Calculated properties

Compound, Space group, System, Method, Result
Li4AgCl5, R3m, -1% uniaxial deformation along [1-100], GW (G₀W₀@PBEsol), theoretical band gap 4.9 eV
TaTi2N3, Amm2, -, PBEsol, lowest optical phonon at the zone centre (negative if imaginary) 155.2 cm⁻¹; electron-phonon coupling constant λ 0.564; electrons' mean free path at 300 K 2.803 nm
cobalt distannide (CoSn2), I4/mcm, "uniaxial strain ∥ [110]: +3%, transverse dimensions constant", CHGNet 0.3.0 (machine-learned potential), "energy relative to the unstrained cell 4.793 meV/atom; uniaxial stress, positive in tension 2.599 GPa"
LaCuAl2Ga, I4mm, -3% biaxial strain in the (001) plane, r2SCAN, lattice constant a 4.113 Å; lattice constant c 11.07 Å; density 5.780 g/cm³; mean distance to the nearest neighbour 2.600 Å; shortest distance from Al to its first shell of neighbours 2.470 Å; longest distance from Al to its first shell of neighbours 2.909 Å